Simulation summary

Task: estimate the r2SCAN+rVV10 with HSE06 band edges result for I4/mcm Mo5Si3(100) on P-3m1 MgI2(0001) (remark: this method failed a lab check: a barrier's change between two metals on one substrate).
Answer: n-type Schottky barrier height 0.984 eV and p-type Schottky barrier height 3.15 eV

Task: estimate the r2SCAN+rVV10 with HSE06 band edges result for a Fm3̄m PtIn₂(111)/Pnma InSbS₃(001) Schottky contact (remark: this method failed a lab check: a barrier's change between two metals on one substrate).
Answer: n-type Schottky barrier height 0.0752 eV and p-type Schottky barrier height 2.08 eV

Q: What does r2SCAN+rVV10 with HSE06 band edges give for the vanadium(110)/single-layer tungsten diselenide junction (remark: this method failed a lab check: a barrier's change between two contacts, against spectra)?
A: The n-type Schottky barrier height is 0.827 eV and the p-type Schottky barrier height is 0.922 eV.

Q: What does r2SCAN+rVV10 with HSE06 band edges give for Au(111) on LaInO3(100) (orthorhombic perovskite structure)?
A: The n-type Schottky barrier height is 2.01 eV.

Task: estimate the r2SCAN+rVV10 with HSE06 band edges result for a Fddd titanium disilicide (001)/P4/nmm PrSF(001) Schottky contact (remark: this method failed a lab check: a barrier's change between two metals on one substrate; 4f levels left out).
Answer: n-type Schottky barrier height -0.177 eV and p-type Schottky barrier height 2.25 eV

Task: estimate the r2SCAN with HSE06 band edges result for dinickel germanide on a silicon(110) substrate.
Answer: n-type Schottky barrier height 0.470 eV and p-type Schottky barrier height 0.649 eV

Task: estimate the r2SCAN+rVV10 with HSE06 band edges result for a Pnma dinickel silicide (101)/I4̄2d cadmium tin phosphide (110) Schottky contact (remark: this method failed a lab check: a barrier's change between two metals on one substrate).
Answer: n-type Schottky barrier height 0.251 eV and p-type Schottky barrier height 0.948 eV

Task: estimate the r2SCAN+rVV10 with HSE06 band edges result for monolayer α-In2Se3 (octahedral In down) on Mg(10-10) (remark: the sheet didn't stay whole; this method failed a lab check: a barrier's change between two contacts, against spectra).
Answer: n-type Schottky barrier height 0.0219 eV and p-type Schottky barrier height 1.52 eV

Task: estimate the r2SCAN+rVV10 with HSE06 band edges result for the yttrium(0001)/single-layer antimony telluride junction (remark: the sheet didn't stay whole; this method failed a lab check: a barrier's change between two contacts, against spectra).
Answer: n-type Schottky barrier height 0.0997 eV and p-type Schottky barrier height 0.634 eV

Q: What does r2SCAN+rVV10 with HSE06 band edges give for the lanthanum aluminate (112̄0)–tantalum(110) interface?
A: The n-type Schottky barrier height is 1.15 eV.

Q: What does r2SCAN+rVV10 with HSE06 band edges give for a Fm3̄m copper(111)/Cmc2₁ Ag₅SbS₄(010) Schottky contact (remark: this method failed a lab check: a barrier's change between two metals on one substrate)?
A: The n-type Schottky barrier height is 0.938 eV and the p-type Schottky barrier height is 0.542 eV.

Q: What does r2SCAN+rVV10 with HSE06 band edges give for the rutile-structured germanium dioxide (110)–lead(111) interface?
A: The n-type Schottky barrier height is -0.105 eV.